Calculated properties

[HSE06 on r²SCAN geometries] amorphous InGaZnO4 cooled from the melt at 270 K/ps, O atom (bonded to 1 In and 3 Zn; 3.61 Å from the defect) at an O vacancy holding two H (charge +2; as one H on metal and a hydroxyl; the missing O was bonded to 2 In and 2 Zn; nearest metals Zn at 1.7 Å, Zn at 1.9 Å, In at 2.9 Å, In at 3.4 Å and Ga at 3.5 Å) (remark: such values missed their lab check; a learned potential made the glass; includes a lasting rearrangement of the glass): ¹⁷O quadrupole coupling constant (C_Q) = 1.55 MHz